Calculated properties

According to MACE-MPA-0 (machine-learned potential), a neutral Ce vacancy in CeOsSi3 (I4mm) (25-atom cell, from the pure elements) has a formation enthalpy of 4.33 eV. According to r²SCAN, a neutral tin vacancy defect (VSn) in SnRh₂Cr (No. 139) (vs. pure elements, 32 atoms/cell) has a formation enthalpy of 3.90 eV. According to r²SCAN, a neutral indium vacancy defect (VIn) (site 2 of 6) in ordered In₀.₇₅Al₀.₂₅P₀.₆₂₅As₀.₃₇₅ (No. 1) (vs. pure elements, 32 atoms/cell) has a formation enthalpy of 4.30 eV. At the GGA-PBEsol level, a neutral O interstitial in In6ReO12 (R-3) (38-atom cell, from the pure elements) shows a formation enthalpy of -0.79 eV. According to PET-OMAD-S (machine-learned potential), neutral hydrogen in an interstitial position (Hᵢ) in Ru₂Zr₃Si₄ (No. 12) (vs. pure elements, 27 atoms/cell) has a formation enthalpy of 0.04 eV. At the GGA-PBEsol level, a neutral Al vacancy (9-fold site) in Ir2Cu3Al3 (P3m1) (32-atom cell, from the pure elements) shows a formation enthalpy of 2.18 eV. At the BEEF-vdW level, a neutral iridium vacancy defect (VIr) (next to 1 Co, 8 Ir and 3 Ni) in NiCoIr₆ (No. 12) (vs. pure elements, 32 atoms/cell) (remark: doubtful: it includes the strain energy of another functional's geometry) shows a formation enthalpy of 1.49 eV. At the PET-MAD-S 1.6 (machine-learned potential) level, a neutral lanthanum vacancy defect (VLa) (next to 2 Ge and 4 Se) in La₅GeSe₄ (No. 87) (vs. pure elements, 30 atoms/cell) shows a formation enthalpy of 3.02 eV.